DFT results

We ran r2SCAN on VBa2O4 [P21/c] and found that its density is 5.35 g/cm³, its energy above competing phases is -7 meV/atom and its cohesive energy is 5.86 eV/atom.

We ran r2SCAN+rVV10 on the (210) surface of HfTc2Sb [Fm-3m] and found that its work function is 3.99 eV.

We ran r2SCAN on the (110) surface of Y8Ni8CuBi7 [F-43m] (no spin) and found that its surface energy is 1.15 J/m2.

We ran r2SCAN on VZrSi [P4/nmm] and found that its bulk modulus is 155 GPa.

We ran r2SCAN on In4La [Cmmm] and found that its net moment is 0.00 μB/atom.

We ran vdW-DF3-opt2 on Be2MgTe3 [Cc] and found that its density is 4.57 g/cm³ and its energy above competing phases is 43 meV/atom.

When Ag2BeGeSe4 [I-4] is calculated with r2SCAN+rVV10, the shear modulus is 15 GPa and the Young's modulus is 42 GPa.

We ran r2SCAN on a (313) slab of Sn5Pd5Nd3 [C2/m] (remark: on (313), O next to Nd, H to Nd and Sn) and found that its barrier to splitting adsorbed H2O in r2SCAN is 0.71 eV, its transition-state energy for splitting H2O in r2SCAN is -0.272 eV and its energy of H2O's fragments side by side in r2SCAN is -0.87 eV.